compound  space group  case  method  remark  shortest Ti–Al bond length at peak stress among bonds present in the unstrained crystal [Å]  maximum Ti–Al bond length at peak stress (bonds as defined in the unstrained crystal) [Å]
TiAl  P4/mmm  L10 structure, in biaxial tension in (110), equal strains in the plane, free along its normal  r2SCAN meta-GGA  past the first instability in r2SCAN  3.28  3.28